Relaxed structures from a DFT study of the gas-phase ligand exchange RuHCl3 + SiH4 → RuH2Cl2 + SiH3Cl

They can include metastable forms and fragments. Learned potentials proposed many of the starting structures.

The products' complex (3 Cl, 5 H, 1 Ru and 1 Si atoms, singlet), relaxed in ωB97X-D3(BJ):
10
pbc="F F F"
Ru 0.399 0.485 -0.469
Cl 2.166 0.27 -1.908
Cl -2.548 -1.756 -0.536
Cl 0.288 2.713 -0.984
H 0.868 0.986 0.953
Si -0.992 -0.93 0.442
H 0.433 -1.255 -0.363
H 1.469 0.2 0.656
H -0.987 -1.448 1.818
H -1.096 0.735 0.392
